DFT results

Formula & Space group & Case & Theory & Remark & Vacuum work function [eV] & measured \\
\hline
Pt$_5$Al(110) slab & P4/mmm & 9.8 Å film & DFT-HSE06 & - & 5.33 & - \\
VO$_2$(R) & - & (001) surface plane, 7.0 Å film & DFT (LDA) & doubtful: the result may owe much to the strain of another method's geometry & 4.61 & VO2 (P21/c): work function = 4.81 eV \\
InVSe$_2$(11$\bar{2}$0) slab & P$\bar{6}$m2 & 9.8 Å film & DFT (LDA) & - & 4.75 & - \\
ZrTaSi(001) slab & I4/mmm & 21.9 Å film & r2SCAN+SOC & - & 3.05 & - \\
RuNi2Cu2 & R-3m & (11-20) surface, 8.9 Å film & DFT-PBEsol & - & 4.59 & - \\
MnIr$_2$Al$_4$ & - & slab model of the (0001) surface, about 13 Å thick (on the ordered crystal's own axes), with Ga for the outermost Al & DFT-r2SCAN & - & 4.45 & - \\
Ta2Ru3Al & P4/mmm & (101) surface, 11.8 Å film & DFT-HSE06 & - & 3.58 & - \\
ZrTe$_2$ & R$\bar{3}$m & isolated sheet, 1 layer & r2SCAN+D3(BJ) & - & 4.92 & - \\
Sc$_3$Pt$_2$Al(100) slab & Immm & 3.5 Å film & vdW-DF3-opt1 & - & 3.21 & - \\
Ni$_2$AgSi & - & slab model of the (110) surface, about 8 Å thick (on the ordered crystal's own axes), with Zn for the outermost Ag & SOGGA & - & 4.61 & - \\
Nb4Ru & C2/m & (001) surface, 8.5 Å film & DFT-HSE06 & - & 3.71 & - \\
Hf$_6$Sb$_2$As(10$\bar{1}$0) slab & P$\bar{6}$2m & 6.5 Å film & DFT-r2SCAN & - & 3.86 & - \\
Fe$_2$Co$_2$Al$_7$(010) slab & C2/m & 11.1 Å film & DFT-PBEsol & - & 4.15 & - \\
Fe$_5$PtPdNi$_3$(110) slab & P4mm & 7.3 Å film & DFT-PBEsol & - & 4.81 & - \\
Rh3PtAl4 & P4/mmm & (110) surface, 6.2 Å film & DFT-PBEsol & - & 4.90 & - \\
Ta$_3$In & - & slab model of the (110) surface, about 7 Å thick, with Mg for the outermost In & DFT-PBEsol & - & 4.69 & - \\